Computed values

formula & system & functional & remark & result \\
\hline
amorphous In-Ga-Zn oxide (In:Ga:Zn = 2:3:1) & O atom (bonded to 2 In and 1 Ga; 3.96 Å from the defect) at an O vacancy holding one H (charge +1; as H on metal; the missing O was bonded to 1 In and 2 Ga; nearest metals Ga at 1.8 Å, In at 1.9 Å, Ga at 2.8 Å, Ga at 3.3 Å and Ga at 3.4 Å) & LAK on r2SCAN geometries & such values missed their lab check; a learned potential made the glass & electric quadrupole coupling constant C_Q of the O-17 nucleus 4.66 MHz \\
a-In-Ga-O (cation ratio In:Ga = 1:2) & O atom (bonded to 1 In and 2 Ga; 2.57 Å from the defect) at interstitial H (charge -1; as H on metal; nearest metals In at 1.8 Å, In at 2.0 Å, Ga at 2.7 Å, Ga at 2.9 Å and Ga at 3.0 Å) & HSE06 on r2SCAN geometries & such values missed their lab check; a learned potential made the glass; usually not the lowest form at this charge; the sign means little, as η is near 1 & electric quadrupole coupling constant C_Q of the O-17 nucleus -5.46 MHz \\
a-In-Zn-O (cation ratio In:Zn = 1:3) & O atom (bonded to 1 In and 3 Zn at 2.02 to 2.36 Å), quenched sample no. 7, free of defects & HSE06 on r2SCAN geometries & such values missed their lab check; a learned potential made the glass; the sign means little, as η is near 1 & electric quadrupole coupling constant C_Q of the O-17 nucleus -1.49 MHz \\
a-InGaZnO (In:Ga:Zn = 1:2:1) & O atom (bonded to 2 Ga and 2 Zn; 3.00 Å from the defect) at interstitial H (charge -1; as H on metal; nearest metals Zn at 1.6 Å, Zn at 1.8 Å, Zn at 2.9 Å, In at 3.3 Å and Ga at 3.5 Å) & DFT (r2SCAN) & such values missed their lab check; a learned potential made the glass; usually not the lowest form at this charge; includes a lasting rearrangement of the glass & electric quadrupole coupling constant C_Q of the O-17 nucleus 2.76 MHz; electric-field-gradient (EFG) asymmetry η 0.65 \\
amorphous In-Ga oxide (In:Ga = 1:5) & O atom (bonded to 3 In and 1 Ga; 3.55 Å from the defect) at interstitial H (charge +1; as a hydroxyl; nearest metals Ga at 2.3 Å, Ga at 2.5 Å, Ga at 2.7 Å, In at 2.9 Å and In at 3.1 Å) & LAK on r2SCAN geometries & such values missed their lab check; a learned potential made the glass & electric quadrupole coupling constant C_Q of the O-17 nucleus 2.42 MHz \\
a-Ga$_2$O$_3$ & O atom (bonded to 3 Ga; 2.68 Å from the defect) (the higher in coupling of 2 such) at an O vacancy with one H 2.5 Å away (charge -1; as H on metal; the missing O was bonded to 3 Ga; the metals nearest to the vacant site are Ga at 1.1 Å, Ga at 1.6 Å, Ga at 2.5 Å, Ga at 3.1 Å and Ga at 3.4 Å) & DFT (r2SCAN) & such values missed their lab check; a learned potential made the glass; metals trap two of the electrons & electric quadrupole coupling constant C_Q of the O-17 nucleus 5.36 MHz; electric-field-gradient (EFG) asymmetry η 0.59 \\
amorphous In-Ga-Zn oxide (In:Ga:Zn = 3:2:1) & O atom (bonded to 1 Ga and 3 Zn at 1.88 to 2.05 Å), defect-free, quenched sample 8 & HSE06 on r2SCAN geometries & such values missed their lab check; a learned potential made the glass & electric quadrupole coupling constant C_Q of the O-17 nucleus -2.24 MHz \\
amorphous In-Ga oxide (In:Ga = 2:1) & O atom (bonded to 2 In and 1 Ga; to 3 In without the defect; 2.90 Å from the defect) at interstitial H (charge -1; as a hydroxyl; nearest metals Ga at 2.4 Å, In at 2.5 Å, In at 2.6 Å, In at 2.6 Å and In at 2.9 Å) & LAK on r2SCAN geometries & such values missed their lab check; a learned potential made the glass; it may ionize in a larger cell; metals trap two of the electrons, and in HSE06 such forms are almost never as stable as charge +1 & electric quadrupole coupling constant C_Q of the O-17 nucleus 4.95 MHz \\
a-Ga-Zn-O (cation ratio Ga:Zn = 1:2) & O atom (bonded to 3 Zn; to 1 Ga and 2 Zn without the defect; 1.46 Å from the defect) at interstitial H (charge -1; as a hydroxyl; nearest metals Ga at 2.4 Å, Zn at 2.5 Å, Zn at 2.5 Å, Zn at 2.7 Å and Zn at 2.7 Å) & DFT (r2SCAN) & such values missed their lab check; a learned potential made the glass; metals trap two of the electrons, and in HSE06 such forms are almost never as stable as charge +1; includes a lasting rearrangement of the glass & electric quadrupole coupling constant C_Q of the O-17 nucleus -3.12 MHz; electric-field-gradient (EFG) asymmetry η 0.74 \\
amorphous In-Ga-Zn oxide (In:Ga:Zn = 3:1:1) & O atom (bonded to 4 In; 3.19 Å from the defect) at interstitial H (charge -1; as H on metal; nearest metals In at 1.9 Å, In at 1.9 Å, Ga at 3.2 Å, Ga at 3.3 Å and Ga at 3.3 Å) & HSE06 on r2SCAN geometries & such values missed their lab check; a learned potential made the glass; usually not the lowest form at this charge & electric quadrupole coupling constant C_Q of the O-17 nucleus 3.43 MHz \\
a-In-Zn-O (cation ratio In:Zn = 1:5) & O atom (bonded to 1 In and 3 Zn; 2.91 Å from the defect) at interstitial H (charge -1; as H on metal; nearest metals Zn at 1.7 Å, Zn at 1.7 Å, Zn at 2.1 Å, Zn at 2.6 Å and In at 3.1 Å) & HSE06 on r2SCAN geometries & such values missed their lab check; a learned potential made the glass; usually not the lowest form at this charge & electric quadrupole coupling constant C_Q of the O-17 nucleus -1.69 MHz \\
a-InGaZnO (In:Ga:Zn = 1:3:6) & O atom (bonded to 1 In, 1 Ga and 1 Zn; 3.20 Å from the defect) at interstitial H (charge +1; as a hydroxyl; nearest metals Ga at 2.5 Å, Zn at 2.6 Å, In at 3.0 Å, Zn at 3.0 Å and Zn at 3.1 Å) & DFT (r2SCAN) & such values missed their lab check; a learned potential made the glass & electric quadrupole coupling constant C_Q of the O-17 nucleus 5.54 MHz; electric-field-gradient (EFG) asymmetry η 0.35 \\
a-Ga-Zn-O (cation ratio Ga:Zn = 2:1) & O atom (bonded to 2 Ga and 1 Zn; 2.91 Å from the defect) (the lower in coupling of 2 such) at an O vacancy with two H 3.4 and 5.8 Å away (charge +2; as one H on metal and a hydroxyl; the missing O was bonded to 2 Ga and 1 Zn; the metals nearest to the vacant site are Ga at 1.7 Å, Ga at 2.0 Å, Zn at 2.2 Å, Ga at 3.3 Å and Zn at 3.4 Å) & DFT (r2SCAN) & such values missed their lab check; a learned potential made the glass; includes a lasting rearrangement of the glass & electric quadrupole coupling constant C_Q of the O-17 nucleus 4.85 MHz; electric-field-gradient (EFG) asymmetry η 0.38 \\
a-InGaZnO (In:Ga:Zn = 5:1:6) & O atom (bonded to 2 In and 2 Zn at 2.02 to 2.23 Å), quenched sample no. 7, free of defects & DFT (r2SCAN) & such values missed their lab check; a learned potential made the glass & electric quadrupole coupling constant C_Q of the O-17 nucleus 3.56 MHz; electric-field-gradient (EFG) asymmetry η 0.58 \\
amorphous InGaZnO4 (cooled at 3 K/ps) & O atom (bonded to 2 In, 1 Ga and 1 Zn at 1.83 to 2.33 Å), defect-free, quenched sample 6 & DFT (r2SCAN) & such values missed their lab check; a learned potential made the glass & electric quadrupole coupling constant C_Q of the O-17 nucleus -2.66 MHz; electric-field-gradient (EFG) asymmetry η 0.50 \\
a-In-Zn-O (cation ratio In:Zn = 2:1) & O atom (bonded to 3 In and 1 Zn; 2.94 Å from the defect) at an O vacancy (charge +2; the missing O was bonded to 3 In; nearest metals In at 2.1 Å, In at 2.5 Å, In at 2.8 Å, Zn at 3.0 Å and Zn at 3.3 Å) & HSE06 on r2SCAN geometries & such values missed their lab check; a learned potential made the glass; includes a lasting rearrangement of the glass & electric quadrupole coupling constant C_Q of the O-17 nucleus -1.38 MHz \\
a-In-Zn-O (cation ratio In:Zn = 5:1) & O atom (bonded to 3 In and 1 Zn; to 2 In and 1 Zn without the defect; 3.18 Å from the defect) at interstitial H (charge -1; as a hydroxyl; nearest metals Zn at 2.5 Å, In at 2.7 Å, In at 2.9 Å, In at 2.9 Å and In at 3.1 Å) & HSE06 on r2SCAN geometries & such values missed their lab check; a learned potential made the glass; it may ionize in a larger cell; metals trap two of the electrons, and in HSE06 such forms are almost never as stable as charge +1; includes a lasting rearrangement of the glass & electric quadrupole coupling constant C_Q of the O-17 nucleus 3.31 MHz \\
a-InGaZnO (In:Ga:Zn = 5:1:3) & O atom (of a hydroxyl; neighbours In at 2.12 Å (which has 5 O), In at 2.25 Å (6 O), In at 2.44 Å (6 O); H at 1.042 Å; 1.04 Å from the defect) at interstitial H (charge +1; as a hydroxyl; nearest metals In at 2.6 Å, In at 2.6 Å, In at 2.7 Å, In at 2.7 Å and In at 2.8 Å) & LAK on r2SCAN geometries & such values missed their lab check; a learned potential made the glass & electric quadrupole coupling constant C_Q of the O-17 nucleus 3.51 MHz; electric-field-gradient (EFG) asymmetry η 0.54 \\
amorphous In-Ga-Zn oxide (In:Ga:Zn = 4:1:1) & O atom (bonded to 3 In; 3.98 Å from the defect) at interstitial H (charge -1; as a hydroxyl; nearest metals Zn at 2.4 Å, In at 2.5 Å, Zn at 2.7 Å, In at 2.8 Å and In at 3.0 Å) & HSE06 on r2SCAN geometries & such values missed their lab check; a learned potential made the glass; it may ionize in a larger cell; metals trap two of the electrons, and in HSE06 such forms are almost never as stable as charge +1 & electric quadrupole coupling constant C_Q of the O-17 nucleus 5.48 MHz \\
a-InGaZnO (In:Ga:Zn = 1:4:1) & O atom (bonded to 1 In, 1 Ga and 1 Zn; 2.77 Å from the defect) at an O vacancy holding one H (charge -1; as H on metal; the missing O was bonded to 2 Ga and 1 Zn; nearest metals Zn at 1.6 Å, Ga at 1.7 Å, Ga at 1.9 Å, Ga at 3.2 Å and Ga at 3.2 Å) & LAK on r2SCAN geometries & such values missed their lab check; a learned potential made the glass; metals trap two of the electrons, and in HSE06 such forms are almost never as stable as charge +1 & electric quadrupole coupling constant C_Q of the O-17 nucleus 5.43 MHz \\
amorphous In-Ga-Zn oxide (In:Ga:Zn = 2:1:3) & O atom (bonded to 1 In, 1 Ga and 1 Zn; to 2 In, 1 Ga and 1 Zn without the defect; 2.18 Å from the defect) at interstitial H (charge +1; as a hydroxyl; nearest metals In at 2.5 Å, In at 2.7 Å, In at 2.8 Å, Zn at 2.9 Å and Zn at 3.1 Å) & DFT (r2SCAN) & such values missed their lab check; a learned potential made the glass & electric quadrupole coupling constant C_Q of the O-17 nucleus 4.29 MHz; electric-field-gradient (EFG) asymmetry η 0.72 \\
a-Ga-Zn-O (cation ratio Ga:Zn = 5:1) & O atom (bonded to 3 Ga; 3.69 Å from the defect) at interstitial H (charge -1; as a hydroxyl; nearest metals Ga at 2.5 Å, Zn at 2.5 Å, Ga at 2.6 Å, Ga at 2.7 Å and Ga at 2.9 Å) & HSE06 on r2SCAN geometries & such values missed their lab check; a learned potential made the glass; metals trap two of the electrons & electric quadrupole coupling constant C_Q of the O-17 nucleus 5.74 MHz \\
a-In$_2$O$_3$ & O atom (bonded to 4 In; 3.88 Å from the defect) at interstitial H (charge +1; as a hydroxyl; nearest metals In at 2.5 Å, In at 2.6 Å, In at 2.7 Å, In at 2.8 Å and In at 2.9 Å) & DFT (r2SCAN) & such values missed their lab check; a learned potential made the glass & electric quadrupole coupling constant C_Q of the O-17 nucleus 2.60 MHz; electric-field-gradient (EFG) asymmetry η 0.62 \\
a-Ga-Zn-O (cation ratio Ga:Zn = 1:5) & O atom (bonded to 3 Zn at 1.89 to 1.92 Å), quenched sample no. 6, free of defects & DFT (r2SCAN) & such values missed their lab check; a learned potential made the glass & electric quadrupole coupling constant C_Q of the O-17 nucleus 5.34 MHz; electric-field-gradient (EFG) asymmetry η 0.51 \\
a-InGaZnO (In:Ga:Zn = 2:1:2) & O atom (bonded to 2 In and 1 Ga; 3.27 Å from the defect) at an O vacancy with one H 2.2 Å away (charge -1; as H on metal; the missing O was bonded to 1 In and 3 Zn; the metals nearest to the vacant site are Zn at 1.5 Å, In at 1.9 Å, Zn at 2.4 Å, Zn at 2.5 Å and Zn at 3.7 Å) & DFT (r2SCAN) & such values missed their lab check; a learned potential made the glass; metals trap two of the electrons, and in HSE06 such forms are almost never as stable as charge +1 & electric quadrupole coupling constant C_Q of the O-17 nucleus 4.53 MHz; electric-field-gradient (EFG) asymmetry η 0.49 \\
a-InGaZnO (In:Ga:Zn = 10:1:1) & O atom (bonded to 3 In and 1 Zn; 3.86 Å from the defect) at interstitial H (charge +1; as a hydroxyl; nearest metals Zn at 2.5 Å, In at 2.7 Å, In at 2.8 Å, In at 2.8 Å and In at 3.4 Å) & DFT (r2SCAN) & such values missed their lab check; a learned potential made the glass & electric quadrupole coupling constant C_Q of the O-17 nucleus 4.22 MHz; electric-field-gradient (EFG) asymmetry η 0.36 \\
a-In-Zn-O (cation ratio In:Zn = 1:2) & O atom (bonded to 1 In and 3 Zn; 3.24 Å from the defect) at an O vacancy (charge +2; the missing O was bonded to 1 In and 3 Zn; nearest metals Zn at 1.8 Å, In at 2.5 Å, Zn at 2.5 Å, Zn at 2.6 Å and In at 3.3 Å) & HSE06 on r2SCAN geometries & such values missed their lab check; a learned potential made the glass; includes a lasting rearrangement of the glass & electric quadrupole coupling constant C_Q of the O-17 nucleus 3.28 MHz \\
a-InGaZnO (In:Ga:Zn = 2:1:1) & O atom (neighbours Zn at 1.85 Å (which has 4 O), Zn at 1.97 Å (4 O), In at 2.19 Å (5 O), Zn at 2.28 Å (5 O); 2.81 Å from the defect) at an O vacancy with one H 2.2 Å away (charge -1; as H on metal; the missing O was bonded to 1 In and 2 Ga; the metals nearest to the vacant site are Ga at 1.0 Å, Ga at 1.8 Å, In at 2.7 Å, In at 3.0 Å and Zn at 3.4 Å) & DFT (r2SCAN) & such values missed their lab check; a learned potential made the glass; metals trap two of the electrons, and in HSE06 such forms are almost never as stable as charge +1 & electric quadrupole coupling constant C_Q of the O-17 nucleus -2.53 MHz; electric-field-gradient (EFG) asymmetry η 0.41 \\
a-InGaZnO (In:Ga:Zn = 1:1:2) & O atom (bonded to 2 Ga and 1 Zn; 3.04 Å from the defect) at an O vacancy holding one H (charge -1; as H on metal; the missing O was bonded to 1 In, 1 Ga and 2 Zn; nearest metals In at 1.6 Å, Ga at 1.6 Å, Zn at 2.5 Å, Ga at 2.9 Å and Zn at 2.9 Å) & LAK on r2SCAN geometries & such values missed their lab check; a learned potential made the glass; metals trap two of the electrons, and in HSE06 such forms are almost never as stable as charge +1 & electric quadrupole coupling constant C_Q of the O-17 nucleus 4.65 MHz \\